Compound; Symmetry; Theory; Result
W4CsS8; P-1; r2SCAN+rVV10; "root-mean-square Fermi velocity 4.45 10⁵ m/s; lowest plasma frequency of any direction 0.14 eV; resistivity times mean free path 93.4 10⁻¹⁶ Ω m²; highest plasma frequency 2.64 eV; ratio of the highest to the middle plasma frequency 6.8"
KZrSe2; P63/mmc; DFT-r2SCAN; "root-mean-square Fermi velocity 4.97 10⁵ m/s; ratio of the middle to the lowest plasma frequency 3.7"
L12 PtFe3; -; DFT-r2SCAN; "root-mean-square Fermi velocity 4.54 10⁵ m/s; excess of the majority spin's squared plasma frequency over the minority's 16.2 eV²"
BiAg7O8; Fm-3m; DFT-r2SCAN; root-mean-square Fermi velocity 4.49 10⁵ m/s
Ir3RuB; R3m; DFT-r2SCAN; root-mean-square Fermi velocity 5.44 10⁵ m/s
Heusler MnRu2Si; Fm-3m; DFT-r2SCAN; root-mean-square Fermi velocity 3.86 10⁵ m/s
Rh2Sn3; P-3m1; DFT-r2SCAN; root-mean-square Fermi velocity 5.41 10⁵ m/s
Ti2CuLiO3; P4/mmm; DFT-r2SCAN; root-mean-square Fermi velocity 4.68 10⁵ m/s